Computed values

[r²SCAN on HSE06 geometries] 4H-SiC (P63mc), Al on Si's site next to Sc on Si's site, 4H polytype, charge -1, spin 1/2, on the hexagonal site of Si and the quasi-cubic site of Si, about Cs symmetry, nucleus: Sc with 4 C at 2.09 to 2.17 Å, part of the defect, 2.14 Å from the atom with the most spin: integrated spin magnetization in the atom's Voronoi volume = 0.106 electrons
[DFT-r2SCAN] wolfram (W) (#229), ordered alloy formed by replacing 1 out of every 16 W atoms with Zr, W15Zr cell in Pm-3m, no net charge, uniaxial-stress tension in [100], other stress components zero: [010] lateral strain at a longitudinal tensile strain of 15% = -4.2 %, [010] lateral strain at a longitudinal tensile strain of 17.5% = -5.1 %, [010] lateral strain at a longitudinal tensile strain of 20% = -5.9 %
[HSE06 on r²SCAN+rVV10 geometries] a free-standing (100) film of 6 cation layers cut from cubic (fluorite, Fm-3m) CeO2, with 1 HCl taken up on each face per 29 Å² cell (remark: not checked against measurements; sensitive to the arrangement of H): abs(E_vac(top face) − E_vac(bottom face)) = 0.00 eV, IE shift vs. bare film (from bulk Ev, avg. of both faces) = 0.66 eV
[PBEsol on r²SCAN+rVV10 geometries] freestanding Hf0.5Zr0.5O2 membrane with (001) faces and 6 cation layers, derived from the monoclinic P21/c polymorph, Hf and Zr on alternating planes, 2×1 lateral cell, bare faces, 1 Zn_Hf + 1 V_O in each 53 Å² cell, dopants in the outermost cation plane of the face that had the lower vacuum level prior to doping (remark: not checked against measurements): energy of solution with wurtzite ZnO as reactant and monoclinic HfO2 as product = -0.331 eV per Zn, dopant-induced change in the vacuum energy difference across the slab (surface with higher E_vac before doping minus the opposite surface) = 0.06 eV
[RPBE] θ-CuAl2(001) (Al-terminated)/TiN(001) CSL interface with Sn in place of Al, solute coverage 1 atom per 0.72 nm², 1:4 coincidence cell, 0° rotation, TiN strained 0.3% and 0.3% (remark: not checked against measurements; an idealized interface, with no sites tried inside the TiN; the solute relaxes over 1 Å off that site): minimum segregation energy over all sites, relative to a substitutional site in bulk CuAl2 (negative if bound) = 0.17 eV
[DFT-PBEsol] pristine Rh(111), band of the Rh-O stretch of O bonded to Mo and Rh (one mode per cell) at the reacting site after the step MoO2Cl* → MoO2* + Cl* (earlier: MoO2Cl2 dissociates at its bond to Cl), 1.0 nm² per periodic cell (remark: such values missed their lab check in r2SCAN+rVV10; the product may have lower forms): harmonic frequency = 357 1/cm
[r²SCAN+rVV10] a-Si:H (10% H, H12Si108 cell), reaction Si-Si + H2S → Si-SH + H-Si of one molecule with one Si-Si bond, at one representative 2.41 Å bond, attacked Si coordinated to 4 Si, leaving Si coordinated to 4 Si at 90°, 107° and 118° to that bond (remark: barely checked against measurements; a learned potential made the glass; probably about 0.2 eV too low, to judge by coupled cluster on molecules): Ea (from the molecule's lowest state next to the bond) = 1.22 eV
[rev-vdW-DF2] bare rutile SnO2(110), ordered monolayer of the sulfonic acid C8H18O3S (R-SO3H → RSO3* + H*, R = octyl, H* on a surface anion), 4.66 molecules per nm², 2 per cell (remark: not checked against measurements; sensitive to the slab's thickness; not every molecule is bonded to the surface): grafting energy per molecule from the vapour onto the ungrafted surface (favourable when negative) = -2.65 eV, area-normalized reaction energy with respect to the uncoated substrate and the vapor (negative values favorable) = -12.3 eV/nm²
[DFT-r2SCAN] cubic SrTiO3 (Pm-3m) doped with W on 6.25% of the Ti sites (1.0×10²¹ cm⁻³), neutral dopants in a periodic supercell, undoped r2SCAN lattice parameters, without SOC (remark: the same calculation in HSE06 missed its lab check): m*e,opt of the undoped host in the RBA at matched carrier density = 0.783 m0, unscreened Drude plasma frequency of the pure host with equivalent rigid-band electron doping = 1.92 eV
[DFT-HSE06] zinc-blende SiGe (#216), Pt-on-Si substitution, an ordered alloy, charge +1, spin 1/2, about C3v symmetry, nucleus: Ge with 4 Si at 2.40 to 2.41 Å, 6.12 Å from the atom with the most spin, mean of 3 alike (remark: sensitive to the k-mesh; the isotropic part lacks core polarization): a_iso(⁷³Ge) = -3.98 MHz, ⁷³Ge anisotropic hf coupling A_aniso (A∥ = A_iso + 2A_aniso) = -0.90 MHz
[TASK] Si_Ga near the Si3N4/Al0.25Ga0.75N polar-face interfaces, Al0.25Ga0.75N side of interface 1 (metal face (0001), against Si3N4), 5.8 Å deep, coordinated by 4 N (remark: one site in one model; shallow levels aren't counted): charge state stable throughout the band gap of Al0.25Ga0.75N = 1 e
[PBEsol on r²SCAN geometries] Nb interstitial in a-Mo2C, largest-void insertion with ionic relaxation, mean of the per-site values (remark: not checked against measurements; a learned potential made the glass): E_sol vs. bulk Nb = 0.44 eV